Relaxed structures from a DFT study of atomic Cl adsorbed on Si-terminated NbSi2(10-12) precovered with 6.5 Br per nm²

They can include metastable forms and reference structures, such as a clean host or a free molecule. Learned potentials proposed many of the starting structures, and made any amorphous part.

A slab (Br10ClNb27Si60), relaxed in rev-vdW-DF2 with the first 45 atoms held:
98
Lattice="14.3393 0 0 -4.658 10.7008 0 0 0 22.5" pbc="T T F"
Si 10.837 1.617 6
Si 6.56 2.243 6.037
Si -0.275 5.184 6
Si 9.787 5.81 6.037
Si 2.952 8.751 6
Si -1.325 9.377 6.037
Si 13.782 0.504 6.487
Si 2.67 4.071 6.487
Si 5.897 7.638 6.487
Nb 8.364 0.541 6.881
Si 4.105 1.081 6.863
Nb 11.592 4.108 6.881
Si 7.332 4.648 6.863
Nb 0.479 7.674 6.881
Si 10.559 8.215 6.863
Nb 0.284 2.986 7.313
Nb 3.511 6.553 7.313
Nb 6.738 10.12 7.313
Nb 1.702 0.082 7.744
Nb 4.929 3.648 7.744
Nb 8.156 7.215 7.744
Si 9.119 3.031 7.763
Si -1.993 6.598 7.763
Si 1.234 10.165 7.763
Si 12.238 1.901 8.138
Si 1.126 5.468 8.138
Si 4.353 9.035 8.138
Si 6.803 2.023 8.588
Si 2.526 2.649 8.626
Si 10.03 5.59 8.588
Si 5.753 6.216 8.626
Si -1.082 9.157 8.588
Si 8.981 9.783 8.626
Si 9.748 0.911 9.076
Si -1.364 4.478 9.076
Si 1.863 8.045 9.076
Nb 4.331 0.947 9.47
Si 0.071 1.487 9.451
Nb 7.558 4.514 9.47
Si 3.298 5.054 9.451
Nb 10.785 8.081 9.47
Si 6.525 8.621 9.451
Nb 10.589 3.393 9.901
Nb -0.523 6.96 9.901
Nb 2.704 10.526 9.901
Nb 12 0.489 10.265
Si 5.073 3.429 10.32
Nb 0.903 4.074 10.341
Si 8.327 7.007 10.322
Nb 4.125 7.63 10.287
Si -2.802 10.591 10.348
Si 8.201 2.293 10.7
Si 11.398 5.87 10.683
Si 0.338 9.41 10.72
Si 1.752 6.679 11.123
Si 4.949 10.201 11.138
Si 12.853 3.064 11.195
Si 5.957 5.99 11.187
Si 9.163 9.553 11.231
Si 2.671 2.437 11.342
Si 8.941 4.895 11.739
Si 5.714 1.321 11.777
Si -2.168 8.463 11.797
Nb 3.587 4.995 11.948
Nb 0.23 1.348 12.037
Si -0.808 5.404 12.022
Nb 6.727 8.526 11.982
Si 2.585 9 12.132
Si 10.424 1.834 12.155
Nb 6.569 3.795 12.396
Nb 9.796 7.344 12.443
Nb 3.361 0.166 12.454
Nb 7.988 0.798 12.836
Nb 11.171 4.372 12.817
Si 12.187 0.208 12.863
Si 4.44 7.517 12.873
Nb 0.17 7.854 12.859
Si 1.29 4.878 12.984
Si 7.423 6.334 13.099
Si 4.239 2.786 13.249
Si -3.695 9.916 13.233
Si 8.85 3.12 13.492
Si -2.224 6.648 13.512
Si 0.998 10.217 13.509
Si 12.515 2.387 13.833
Si 5.224 9.919 13.751
Si 2.403 6.817 13.941
Br 0.748 2.879 14.339
Br 6.448 5.177 14.879
Br 9.509 8.553 14.906
Br -2.048 10.662 15.061
Br 6.805 0.411 15.33
Br 9.905 4.189 15.292
Br -0.949 7.325 15.341
Cl 4.06 2.895 15.354
Br 5.55 9.247 15.917
Br 12.36 1.611 16.006
Br 2.729 6.444 16.151

A slab (Br10ClNb27Si60), relaxed in rev-vdW-DF2 with the first 45 atoms held:
98
Lattice="14.3393 0 0 -4.658 10.7008 0 0 0 22.5" pbc="T T F"
Si 10.837 1.617 6
Si 6.56 2.243 6.037
Si -0.275 5.184 6
Si 9.787 5.81 6.037
Si 2.952 8.751 6
Si -1.325 9.377 6.037
Si 13.782 0.504 6.487
Si 2.67 4.071 6.487
Si 5.897 7.638 6.487
Nb 8.364 0.541 6.881
Si 4.105 1.081 6.863
Nb 11.592 4.108 6.881
Si 7.332 4.648 6.863
Nb 0.479 7.674 6.881
Si 10.559 8.215 6.863
Nb 0.284 2.986 7.313
Nb 3.511 6.553 7.313
Nb 6.738 10.12 7.313
Nb 1.702 0.082 7.744
Nb 4.929 3.648 7.744
Nb 8.156 7.215 7.744
Si 9.119 3.031 7.763
Si -1.993 6.598 7.763
Si 1.234 10.165 7.763
Si 12.238 1.901 8.138
Si 1.126 5.468 8.138
Si 4.353 9.035 8.138
Si 6.803 2.023 8.588
Si 2.526 2.649 8.626
Si 10.03 5.59 8.588
Si 5.753 6.216 8.626
Si -1.082 9.157 8.588
Si 8.981 9.783 8.626
Si 9.748 0.911 9.076
Si -1.364 4.478 9.076
Si 1.863 8.045 9.076
Nb 4.331 0.947 9.47
Si 0.071 1.487 9.451
Nb 7.558 4.514 9.47
Si 3.298 5.054 9.451
Nb 10.785 8.081 9.47
Si 6.525 8.621 9.451
Nb 10.589 3.393 9.901
Nb -0.523 6.96 9.901
Nb 2.704 10.526 9.901
Nb 11.999 0.489 10.264
Si 5.073 3.428 10.322
Nb 0.902 4.075 10.341
Si 8.328 7.007 10.324
Nb 4.125 7.629 10.288
Si -2.805 10.59 10.345
Si 8.201 2.294 10.7
Si 11.397 5.871 10.685
Si 0.339 9.41 10.717
Si 1.752 6.677 11.124
Si 4.948 10.201 11.138
Si 12.853 3.063 11.196
Si 5.956 5.988 11.189
Si 9.163 9.553 11.231
Si 2.67 2.438 11.336
Si 8.939 4.895 11.741
Si 5.719 1.32 11.769
Si -2.175 8.47 11.796
Nb 0.229 1.342 12.033
Nb 3.586 4.99 11.954
Si -0.808 5.406 12.027
Nb 6.726 8.526 11.982
Si 2.582 8.999 12.132
Si 10.423 1.834 12.154
Nb 3.368 0.17 12.438
Nb 6.566 3.793 12.401
Nb 9.795 7.347 12.45
Nb 7.989 0.795 12.838
Nb 11.171 4.374 12.819
Si 12.184 0.21 12.863
Si 4.44 7.516 12.873
Nb 0.166 7.86 12.856
Si 1.289 4.885 12.991
Si 7.42 6.335 13.101
Si 4.234 2.764 13.249
Si -3.683 9.925 13.252
Si 8.848 3.119 13.494
Si -2.226 6.654 13.514
Si 0.999 10.222 13.512
Si 5.229 9.92 13.75
Si 12.52 2.39 13.835
Si 2.398 6.831 13.944
Br 0.737 2.852 14.333
Br 6.439 5.176 14.879
Br 9.495 8.556 14.915
Cl -2.139 10.574 14.871
Br 6.838 0.378 15.333
Br 9.901 4.192 15.292
Br -0.962 7.362 15.34
Br 4.029 2.81 15.536
Br 5.556 9.243 15.915
Br 12.349 1.61 16.005
Br 2.719 6.489 16.159

A slab (Br10ClNb27Si60), relaxed in rev-vdW-DF2 with the first 45 atoms held:
98
Lattice="14.3393 0 0 -4.658 10.7008 0 0 0 22.5" pbc="T T F"
Si 10.837 1.617 6
Si 6.56 2.243 6.037
Si -0.275 5.184 6
Si 9.787 5.81 6.037
Si 2.952 8.751 6
Si -1.325 9.377 6.037
Si 13.782 0.504 6.487
Si 2.67 4.071 6.487
Si 5.897 7.638 6.487
Nb 8.364 0.541 6.881
Si 4.105 1.081 6.863
Nb 11.592 4.108 6.881
Si 7.332 4.648 6.863
Nb 0.479 7.674 6.881
Si 10.559 8.215 6.863
Nb 0.284 2.986 7.313
Nb 3.511 6.553 7.313
Nb 6.738 10.12 7.313
Nb 1.702 0.082 7.744
Nb 4.929 3.648 7.744
Nb 8.156 7.215 7.744
Si 9.119 3.031 7.763
Si -1.993 6.598 7.763
Si 1.234 10.165 7.763
Si 12.238 1.901 8.138
Si 1.126 5.468 8.138
Si 4.353 9.035 8.138
Si 6.803 2.023 8.588
Si 2.526 2.649 8.626
Si 10.03 5.59 8.588
Si 5.753 6.216 8.626
Si -1.082 9.157 8.588
Si 8.981 9.783 8.626
Si 9.748 0.911 9.076
Si -1.364 4.478 9.076
Si 1.863 8.045 9.076
Nb 4.331 0.947 9.47
Si 0.071 1.487 9.451
Nb 7.558 4.514 9.47
Si 3.298 5.054 9.451
Nb 10.785 8.081 9.47
Si 6.525 8.621 9.451
Nb 10.589 3.393 9.901
Nb -0.523 6.96 9.901
Nb 2.704 10.526 9.901
Nb 12.002 0.492 10.273
Si 5.085 3.435 10.309
Nb 0.89 4.086 10.342
Si 8.315 6.994 10.323
Nb 4.131 7.625 10.293
Si -2.789 10.582 10.355
Si 8.206 2.296 10.702
Si 11.388 5.865 10.684
Si 0.337 9.408 10.722
Si 1.752 6.681 11.123
Si 4.957 10.192 11.136
Si 2.628 2.393 11.216
Si 12.842 3.075 11.201
Si 9.15 9.553 11.215
Si 5.957 5.997 11.263
Si 8.921 4.89 11.747
Si 5.733 1.289 11.757
Si -2.152 8.45 11.791
Nb 3.577 4.987 11.942
Nb 0.227 1.374 12.037
Si -0.818 5.404 12.027
Nb 6.746 8.513 11.982
Si 2.596 8.988 12.12
Si 10.415 1.835 12.183
Nb 6.547 3.75 12.411
Nb 9.796 7.352 12.408
Nb 3.359 0.177 12.527
Nb 8.001 0.78 12.825
Nb 11.155 4.376 12.831
Si 12.206 0.194 12.867
Si 4.455 7.505 12.89
Nb 0.167 7.858 12.857
Si 1.282 4.869 12.986
Si 4.213 2.729 13.067
Si -3.706 9.897 13.127
Si 7.426 6.3 13.269
Si 8.806 3.131 13.518
Si -2.229 6.652 13.514
Si 1.029 10.192 13.514
Si 5.248 9.929 13.746
Si 12.512 2.385 13.823
Si 2.4 6.8 13.938
Br 0.817 2.889 14.345
Br 9.742 8.658 14.908
Br 5.365 3.48 14.99
Br 3.032 0.36 15.174
Br 6.889 0.284 15.333
Br 9.904 4.157 15.3
Br -0.984 7.428 15.329
Cl 7.119 6.338 15.356
Br 12.42 1.644 16.006
Br 5.507 9.441 15.956
Br 2.753 6.392 16.14

A slab (Br10ClNb27Si60), relaxed in rev-vdW-DF2 with the first 45 atoms held:
98
Lattice="14.3393 0 0 -4.658 10.7008 0 0 0 22.5" pbc="T T F"
Si 10.837 1.617 6
Si 6.56 2.243 6.037
Si -0.275 5.184 6
Si 9.787 5.81 6.037
Si 2.952 8.751 6
Si -1.325 9.377 6.037
Si 13.782 0.504 6.487
Si 2.67 4.071 6.487
Si 5.897 7.638 6.487
Nb 8.364 0.541 6.881
Si 4.105 1.081 6.863
Nb 11.592 4.108 6.881
Si 7.332 4.648 6.863
Nb 0.479 7.674 6.881
Si 10.559 8.215 6.863
Nb 0.284 2.986 7.313
Nb 3.511 6.553 7.313
Nb 6.738 10.12 7.313
Nb 1.702 0.082 7.744
Nb 4.929 3.648 7.744
Nb 8.156 7.215 7.744
Si 9.119 3.031 7.763
Si -1.993 6.598 7.763
Si 1.234 10.165 7.763
Si 12.238 1.901 8.138
Si 1.126 5.468 8.138
Si 4.353 9.035 8.138
Si 6.803 2.023 8.588
Si 2.526 2.649 8.626
Si 10.03 5.59 8.588
Si 5.753 6.216 8.626
Si -1.082 9.157 8.588
Si 8.981 9.783 8.626
Si 9.748 0.911 9.076
Si -1.364 4.478 9.076
Si 1.863 8.045 9.076
Nb 4.331 0.947 9.47
Si 0.071 1.487 9.451
Nb 7.558 4.514 9.47
Si 3.298 5.054 9.451
Nb 10.785 8.081 9.47
Si 6.525 8.621 9.451
Nb 10.589 3.393 9.901
Nb -0.523 6.96 9.901
Nb 2.704 10.526 9.901
Nb 12.012 0.5 10.294
Si 5.075 3.447 10.346
Nb 0.897 4.058 10.284
Si 8.29 6.981 10.312
Nb 4.123 7.647 10.341
Si -2.784 10.598 10.316
Si 8.219 2.275 10.712
Si 11.437 5.855 10.689
Si 0.288 9.438 10.678
Si 12.855 3.039 11.132
Si 4.976 10.254 11.122
Si 2.771 2.475 11.235
Si 1.733 6.633 11.213
Si 9.124 9.514 11.152
Si 5.894 5.99 11.259
Si 8.958 4.873 11.74
Si -2.143 8.415 11.703
Si 5.734 1.328 11.772
Nb 3.481 4.937 12.024
Nb 6.777 8.554 11.964
Si 2.377 9.001 12.038
Nb 0.329 1.388 12.09
Si 10.486 1.854 12.12
Si -0.703 5.423 12.139
Nb 3.295 0.232 12.431
Nb 6.614 3.761 12.404
Nb 9.792 7.316 12.381
Nb 11.222 4.358 12.824
Nb 0.048 7.964 12.83
Si 12.338 0.394 12.897
Nb 8.037 0.732 12.867
Si 1.062 3.885 12.877
Si 4.473 8.491 12.975
Si -3.727 9.749 12.993
Si 7.462 6.335 13.084
Si 4.289 2.761 13.288
Si 8.922 3.063 13.483
Si -2.276 6.684 13.5
Si 0.926 10.281 13.549
Si -1.186 2.89 13.768
Si 1.383 6.018 13.912
Si 5.64 10.395 13.941
Cl 1.759 1.095 14.311
Br 3.888 6.496 14.345
Br 6.803 5.057 14.935
Br 9.604 8.718 14.869
Br 6.929 0.283 15.337
Br 10.119 3.891 15.329
Br -1.271 7.813 15.287
Br 4.23 2.75 15.596
Br -0.976 2.285 15.967
Br 1.195 5.316 16.095
Br 5.968 9.919 16.141

A slab (Br10ClNb27Si60), relaxed in rev-vdW-DF2 with the first 45 atoms held:
98
Lattice="14.3393 0 0 -4.658 10.7008 0 0 0 22.5" pbc="T T F"
Si 10.837 1.617 6
Si 6.56 2.243 6.037
Si -0.275 5.184 6
Si 9.787 5.81 6.037
Si 2.952 8.751 6
Si -1.325 9.377 6.037
Si 13.782 0.504 6.487
Si 2.67 4.071 6.487
Si 5.897 7.638 6.487
Nb 8.364 0.541 6.881
Si 4.105 1.081 6.863
Nb 11.592 4.108 6.881
Si 7.332 4.648 6.863
Nb 0.479 7.674 6.881
Si 10.559 8.215 6.863
Nb 0.284 2.986 7.313
Nb 3.511 6.553 7.313
Nb 6.738 10.12 7.313
Nb 1.702 0.082 7.744
Nb 4.929 3.648 7.744
Nb 8.156 7.215 7.744
Si 9.119 3.031 7.763
Si -1.993 6.598 7.763
Si 1.234 10.165 7.763
Si 12.238 1.901 8.138
Si 1.126 5.468 8.138
Si 4.353 9.035 8.138
Si 6.803 2.023 8.588
Si 2.526 2.649 8.626
Si 10.03 5.59 8.588
Si 5.753 6.216 8.626
Si -1.082 9.157 8.588
Si 8.981 9.783 8.626
Si 9.748 0.911 9.076
Si -1.364 4.478 9.076
Si 1.863 8.045 9.076
Nb 4.331 0.947 9.47
Si 0.071 1.487 9.451
Nb 7.558 4.514 9.47
Si 3.298 5.054 9.451
Nb 10.785 8.081 9.47
Si 6.525 8.621 9.451
Nb 10.589 3.393 9.901
Nb -0.523 6.96 9.901
Nb 2.704 10.526 9.901
Nb 12.003 0.518 10.341
Si 5.088 3.427 10.324
Nb 0.904 4.06 10.294
Nb 4.117 7.626 10.273
Si -2.803 10.565 10.311
Si 8.323 7.016 10.356
Si 8.16 2.299 10.685
Si 11.449 5.842 10.723
Si 0.32 9.43 10.702
Si 12.865 3.115 11.122
Si 1.731 6.624 11.135
Si 5.923 5.986 11.216
Si 9.09 9.528 11.218
Si 4.958 10.208 11.2
Si 2.73 2.428 11.264
Si 5.694 1.32 11.748
Si 8.961 4.884 11.792
Si -2.162 8.428 11.762
Nb 0.348 1.418 11.937
Si 10.294 1.836 12.026
Nb 3.519 4.945 11.985
Nb 6.683 8.508 12.037
Si -0.631 5.422 12.119
Si 2.531 8.967 12.184
Nb 3.322 0.181 12.412
Nb 6.568 3.783 12.412
Nb 9.813 7.315 12.528
Nb 7.93 0.807 12.83
Nb 0.114 7.914 12.82
Si 1.229 3.938 12.893
Nb 11.28 4.29 12.858
Si 4.322 7.326 12.868
Si 12.394 1.298 12.981
Si 7.405 6.329 13.128
Si -3.662 9.885 13.09
Si 4.191 2.726 13.266
Si 8.883 3.084 13.515
Si -2.197 6.626 13.514
Si 0.924 10.261 13.519
Si 2.015 6.362 13.744
Si 4.633 9.517 13.821
Si -0.822 3.222 13.938
Br 7.275 10.028 14.345
Br 6.513 5.091 14.912
Cl -2.501 10.466 14.854
Br 9.503 7.522 15.172
Br 6.695 0.573 15.3
Br 10.127 3.867 15.329
Br -0.995 7.413 15.333
Br 3.786 2.708 15.513
Br 2.268 5.933 15.965
Br 4.555 8.78 16.007
Br -0.458 2.788 16.132
